Calculated properties

hexafluorobutadiene adsorbed on α-cristobalite SiO2(101) with 4.9 Si-CH3 per nm² (coverage 0.61 per nm², intact) was studied in r²SCAN+rVV10 (remark: at best metastable, as a reacted form is lower in r2SCAN+rVV10), where its shortest nonbonded F···H distance between adsorbate F and surface H equals 2.57 Å.